At the r2SCAN+rVV10 level, isopropoxodimethylaluminium adsorbed on a full inhibitor layer of (dimethylamino)trimethylsilane (bound by SiMe3(NMe2) + H* → SiC3H9* + C2H7N; 2.8 per nm²) on amorphous SiO2 with 4.1×10¹⁴ OH/cm² (1.45 nm² cell) (remark: not checked against measurements; one patch of a glass that a learned potential made; the slab has a lower form) shows an energy of molecular adsorption, with negative values meaning bound of -0.66 eV.
At the optB88-vdW//rev-vdW-DF2 level, the elementary step AlI3* → AlI2* + I* at the Al/Rh-terminated (110) surface of RhAl (remark: the same calculation in rev-vdW-DF2 missed its lab check; it probably has a faster way to split; no saddle, as the path falls straight to the products; the top lies below the separated reactants or products) shows a maximum energy along the proposed reaction path, relative to the adsorbed reactant of -0.09 eV and an E_max of the proposed path vs. gas-phase reactant of -3.08 eV.
At the HISS level, a Ga-site vacancy in beta-gallium sesquioxide in C2/m (on the Ga site with 4 O neighbours at a mean 1.84 Å, net spin 2 μB at charge -1 and 1 μB at charge -2, in a metastable form at charge -1) (remark: one charge is never the lowest (negative U); the host also self-traps holes; from an extrapolated curve; such barriers missed their lab check, and real ones can be far lower) shows a classical h⁺ capture barrier (CCD curve crossing, q_initial = -2) of 0.11 eV.
At the PBEsol level, antipolar orthorhombic (Pbca) ZrO2 with Al on 6.25% of the cation sites, compensating vacancies on 1.56% of the O sites and uncompensated vacancies on 1.56% of the O sites (stress-free, one quasi-random Zr30Al2O62 cell) (remark: not checked against measurements) shows a shortest pseudocubic lattice parameter of 5.012 Å, a middle pseudocubic lattice parameter of 5.056 Å and a long-axis lattice parameter of the pseudocubic cell of 5.210 Å.
According to RPBE//rev-vdW-DF2, Ni(cyclo[C(CHCH3)CHCHCHCH])(EtCp) adsorbed on Ni/Si-terminated NiSi(111) (remark: the same calculation in rev-vdW-DF2 missed its lab check; some starts fell apart, so it may be short-lived) has a reaction energy of formation from solid nickel, gaseous CH4 and gaseous H2 of 16.64 eV.
According to CCSD(T)//ωB97X-D3(BJ), the gas-phase ligand-exchange reaction Ti(CH3)Cl3 + BH3 → TiH(CH3)Cl2 + BH2Cl (remark: not checked against measurements) has a 298 K reaction enthalpy of 97.8 kJ/mol.
According to LAK on r2SCAN geometries, a Zn atom (bonded to 4 O; 3.65 Å from the defect) at an O vacancy holding one H (charge +1; as H on metal; the missing O was bonded to 2 Ga and 1 Zn; nearest metals Ga at 1.7 Å, Zn at 1.8 Å, Ga at 2.1 Å, Zn at 3.6 Å and In at 3.6 Å) in a-InGaZnO4 (cooling rate 3 K/ps) (remark: such values missed their lab check; a learned potential made the glass; includes a lasting rearrangement of the glass) has a QCC C_Q for Zn-67 of 28.2 MHz.
At the r2SCAN with semicore states level, an O atom (bonded to 1 In and 2 Ga at 1.87 to 2.02 Å) in non-crystalline In-Ga oxide of metal composition In:Ga = 1:1 (defect-free, quenched sample 3) (remark: such values missed their lab check; a learned potential made the glass) shows a C_Q(¹⁷O) of 5.10 MHz.
At the r2SCAN+rVV10 level, monoclinic (P21/c) ZrO2 with Ga on 6.25% of the cation sites and compensating vacancies on 1.56% of the O sites (clamped to the polar phase's (001) plane at +2% biaxial strain, in its own lowest orientation, one quasi-random Zr30Ga2O63 cell) shows a volume per cation site of 35.08 Å3 and a mean biaxial stress (tension positive) of 0.5 GPa.
According to ωB97M-V//ωB97X-D3(BJ), gaseous Ta(NtBu)(NEtMe)3 (name: (tert-butylimido)tris(ethylmethylamido)tantalum (TBTEMT)) (remark: not checked against measurements; the ion is at best metastable) has an adiabatic electron affinity E_ea of -0.32 eV and an anion vertical detachment energy of 0.62 eV.
According to binary-encounter-Bethe (BEB) theory on Hartree-Fock orbitals with an ωB97M-V threshold, gaseous HfH3 (name: hafnium trihydride) (remark: not checked against measurements; Hartree-Fock's electronic state may differ from DFT's) has an electron collisional ionisation rate coefficient in a Maxwellian plasma with kT_e = 2 eV of 4.7e-16 m³/s, an electron collisional ionisation rate coefficient in a Maxwellian plasma with kT_e = 3 eV of 2.9e-15 m³/s, an electron collisional ionisation rate coefficient in a Maxwellian plasma with kT_e = 5 eV of 1.5e-14 m³/s and an electron collisional ionisation rate coefficient in a Maxwellian plasma with kT_e = 10 eV of 6.3e-14 m³/s.
According to scalar-relativistic Hartree-Fock, a free pair of neutral beryllium and zirconium atoms (lowest electronic state found, head-on collision, by centre-of-mass energy) (remark: not checked against measurements) has an internuclear separation at closest approach for E = 1 eV of 1.950 Å, an internuclear separation at closest approach for E = 3 eV of 1.705 Å, an internuclear separation at closest approach for E = 10 eV of 1.333 Å, an internuclear separation at closest approach for E = 30 eV of 1.047 Å, an internuclear separation at closest approach for E = 100 eV of 0.777 Å and an internuclear separation at closest approach for E = 300 eV of 0.545 Å.
According to r²SCAN, gallium mononitride in P6_3mc (wurtzite structure, in shear on (10-11) along [-12-10], other stresses relaxed) has a length of the most stretched Ga–N bond at 0% shear strain of 1.949 Å, a length of the most stretched Ga–N bond at 1.4% shear strain of 1.952 Å, a length of the most stretched Ga–N bond at 3.5% shear strain of 1.958 Å, a length of the most stretched Ga–N bond at 7% shear strain of 1.969 Å, a length of the most stretched Ga–N bond at 10.5% shear strain of 1.979 Å and a length of the most stretched Ga–N bond at 14% shear strain of 1.992 Å.
According to r2SCAN with a full core hole, an O atom (neighbours Ga at 1.86 Å (which has 4 O), Zn at 1.95 Å (4 O), Zn at 2.00 Å (3 O), Zn at 2.24 Å (4 O); 2.69 Å from the defect) at an O vacancy (charge 0; the missing O was bonded to 4 Zn; nearest metals Zn at 1.6 Å, Zn at 1.7 Å, Zn at 1.8 Å, Zn at 1.9 Å and Zn at 2.7 Å) in amorphous 1:3:6 indium-gallium-zinc oxide (remark: such values missed their lab check; a learned potential made the glass) has a shift in the O K-edge absorption threshold with respect to the same atom without the defect of -0.40 eV and an O K-edge absorption centroid shift relative to the same atom without the defect of 0.01 eV.
At the r²SCAN level, PbPdY in P-62m shows a unit cell dimension a of 7.787 Å and a unit cell dimension c of 3.883 Å.
According to r2SCAN (VASP), Pd on Ru's site at the intrinsic stacking fault on (111) in Ru in Fm-3m has a Bader charge on Pd at the site closest to the fault plane of -0.2 e, a d_min(Pd–Ru) at the site closest to the fault plane of 2.668 Å, an off-center displacement of Pd at the site closest to the fault plane of 0.03 Å, a Bader charge of Pd far from the fault of -0.2 e, a distance from Pd to its nearest Ru neighbor in the bulk-like region far from the fault of 2.715 Å and an off-center displacement of Pd far from the fault of 0.00 Å.
At the transition-state theory on HSE06-D3(BJ)//r2SCAN+rVV10 level, the reaction O-H* + MoO2Cl2 → O-MoO2Cl* + HCl at a full inhibitor layer of ethanol (bound by EtOH + OH* → C2H5O* + H2O; 5.9 per nm²) on amorphous HfO2 with 6.7×10¹⁴ OH/cm² (1.19 nm² cell, gas at 10 Pa) (remark: not checked against measurements; a surface atom is drawn up, over an unknown barrier; from a constrained structure, not a true saddle; one patch of a glass that a learned potential made; the true top may be higher; with estimated vibrations) shows a log10 of the rate constant from the adsorbed state in s⁻¹ at 400 °C of 3.9.
According to harmonic transition-state theory on RPBE//rev-vdW-DF2, the B-transfer step from adsorbed BBB to the Rh(211) surface, BBB* → B2* + B* (remark: the saddle has no imaginary mode on a rigid slab) has a log10 of the site-normalized backward rate constant in s⁻¹ at unit coverages, 300 °C of 8.5.
At the ωB97M-V//ωB97X-D3(BJ) level, the gas-phase dissociation Ti(vinyl)Cl3⁻ → Ti(vinyl)Cl2⁻ (rearranged) + Cl (remark: not checked against measurements; unsure, as CCSD(T) disagrees) shows a dissociation energy at 0 K of 4.80 eV.
At the r2SCAN+rVV10 level, SiCl2 adsorbate on NH2/NH-terminated β-Si3N4(0001) (6.0 NH2 nm⁻², 6.0 NH nm⁻²) (coverage 0.67 per nm², reacted: SiNH2Cl2 (with NH2 from the surface, on Si)) (remark: not checked against measurements; other products may be lower) shows an E_ads for reactive adsorption from the gas phase (negative if exothermic) of -1.96 eV.
According to r2SCAN+rVV10, the non-polar Pbcn phase of Hf0.5Zr0.5O2 with 6.25% of the cations replaced by Ti (clamped to the polar phase's (001) plane at -1% biaxial strain, in its own lowest orientation, one quasi-random Hf15Zr15Ti2O64 cell) has a Bader charge of Ti (average) of 2.38 e, a Bader charge of Hf (average) of 2.74 e, a Bader charge of Zr (average) of 2.71 e and a Bader charge of O (average) of -1.35 e.
According to rev-vdW-DF2, adsorbed HCl on Si-terminated TaSi2(10-12) (remark: this method missed its lab check) has a surface binding energy of the adsorbate, E_b (negative if bound) of -0.24 eV.
At the transition-state theory on r2SCAN+rVV10 level, the reaction O-H* + MoF6 → O-MoF5* + HF at a full inhibitor layer of acetic acid (bound by AcOH + OH* → C2H3O2* + H2O; 5.4 per nm²) on amorphous Al2O3 with 7.2 OH per nm² (1.11 nm² cell, gas at 10 Pa) (remark: not checked against measurements; from a constrained structure, not a true saddle; one patch of a glass that a learned potential made; the constraint may raise the top; the reference layer relaxed to a lower form; the slab has a lower form; the true top may be higher; with estimated vibrations) shows an Arrhenius activation energy of the reaction from the adsorbed state at 400 °C of 2.91 eV, a log10 of the prefactor of the reaction from the adsorbed state in s⁻¹ at 400 °C of 13.2, a log10 of the rate constant from the adsorbed state in s⁻¹ at 400 °C of -8.5 and a log10 of the reaction probability at 400 °C of -22.3.
At the HSE06 level, Cu on Si's site in 4H-SiC in P63mc (4H polytype, charge 0, spin 3/2, on the hexagonal site of Si, about C3v symmetry, nucleus: C with 3 Si at 1.86 to 1.87 Å and 1 Cu at 2.01 Å, 2.01 Å from the atom with the most spin, mean of 3 alike) shows a ¹³C hyperfine tensor eigenvalue with the smallest absolute value of 8.27 MHz, a middle principal component of the carbon-13 HFC tensor (ordered by magnitude) of 8.57 MHz, a largest-magnitude principal value of the ¹³C hyperfine tensor of 44.1 MHz and a core-polarization correction to the ¹³C Fermi-contact hyperfine coupling of -15.5 MHz.
According to ωB97M-V//r2SCAN+rVV10, the reaction Zr* + SiBr4(g) → [1 Si in Zr's place]* + ZrBr4(g) at a top Zr atom (originally bonded to 6 O) on bare monoclinic ZrO2(-111) (1.33 nm² cell) (remark: not checked against measurements) has a calculated reaction energy of the conversion reaction of 0.87 eV.
At the harmonic transition-state theory on rev-vdW-DF2 level, the elementary step CH3NCH* → CH3N* + CH* on NiAl(110) with mixed Al/Ni termination (remark: this method missed its lab check on barriers) shows a log10(k_1/s⁻¹), forward step, T = 200 °C of 2.7, a log10(k_1/s⁻¹), forward step, T = 300 °C of 4.5, a log10(k_1/s⁻¹), forward step, T = 400 °C of 5.8 and a log10 of the site-normalized backward rate constant in s⁻¹ at unit coverages, 300 °C of 2.6.
According to r2SCAN+rVV10, V grown pseudomorphically on Pd(110) has a biaxial misfit strain relative to fcc (110) at equal atomic volume (tensile positive) of 3.8 %.
At the PBEsol level, wurtzite Al0.75Sc0.25N with La on 16.7% of the cation sites ((0001) film at 0% biaxial strain, one quasi-random Al28Sc12La8N48 cell) (remark: not checked against measurements) shows a low-frequency dielectric constant for E ⊥ c, clamped cell of 13.44 and a static dielectric constant along c at fixed strain of 17.01.
According to CCSD(T)//ωB97X-D3(BJ), the gas-phase dissociation SiOCl2 → SiOCl + Cl (remark: not checked against measurements) has a bond dissociation energy at 0 K of 4.31 eV.
At the PBEsol level, rutile TiO2 ((111) film at -2% biaxial strain, space group Cm, the ideal rutile cell's axes a ≤ b, single domain at 0 K and fixed strain) (remark: the same calculation in r2SCAN+rVV10 missed its lab check; functionals disagree on whether it's polar; the cell is polar, so this may be a frozen ferroelectric's response; its symmetry isn't settled; undoped rutile TiO2 comes out much too soft) shows a ⟨ε_s⟩ of 333, an out-of-plane ε(0) of 650, a static dielectric constant along a of 289, a static dielectric tensor component ε_bb of 289 and a static dielectric tensor component ε_cc of 423.
At the optB88-vdW//rev-vdW-DF2 level, CH3CCH adsorbed on W(110) (remark: the same calculation in rev-vdW-DF2 missed its lab check on binding energies) shows a harmonic-oscillator adsorption free energy at 10 Pa, 200 °C of -2.90 eV, a harmonic-oscillator adsorption free energy at 10 Pa, 300 °C of -2.63 eV and a harmonic-oscillator adsorption free energy at 10 Pa, 400 °C of -2.36 eV.
At the r2SCAN+rVV10 level, a slab model of the orthorhombic Pca21 Hf0.5Zr0.5O2 (001) surface (free-standing, 4 cation layers) (polar axis c, Hf and Zr in alternate planes, with 2 H2O taken up on each face and 1 × (H⁺ taken off on the positive face and H⁺ added on the negative face) per 26 Å² cell) (remark: not checked against measurements) shows a specific surface energy (mean of both faces, relative to the crystal and free H2O at 0 K) of -0.19 J m⁻², a ΔE vs. bulk m-phase (P21/c) and free H2O at 0 K of -40.5 meV per cation and a parent-crystal ΔE vs. bulk monoclinic (P21/c) of 39.3 meV per cation.